Computed values

* SiF3CH3 adsorbed on Mo(110): rev-vdW-DF2 intramolecular C–H bond length of the adsorbed species 1.10 angstrom, intramolecular C–Si bond length of the adsorbed species 1.83 angstrom, longest intra-adsorbate Si-F bond length 1.60 angstrom
* C2H6* on Si-terminated NiSi2(111): rev-vdW-DF2 intramolecular C–H bond length of the adsorbed species 1.10 angstrom, d_C–C of the adsorbed species 1.53 angstrom
* CH4 on the Si-terminated (111) surface of C54-phase TiSi2: rev-vdW-DF2 intramolecular C–H bond length of the adsorbed species 1.10 angstrom
* RuO(C2H5)F3 adsorbed on Ru(0001): rev-vdW-DF2 intramolecular C–H bond length of the adsorbed species 1.22 angstrom, d_C–C of the adsorbed species 1.52 angstrom, longest intra-adsorbate Ru-F bond length 2.35 angstrom, intramolecular Ru–O bond length of the adsorbed species 2.09 angstrom
* Al(CH3CH(CH2)CH3)2(EtCp) adsorbed on Al/Co-terminated CoAl(110): rev-vdW-DF2 (remark: the program warned about an electronic state) intramolecular C–H bond length of the adsorbed species 1.17 angstrom, longest intra-adsorbate C-C bond length 1.55 angstrom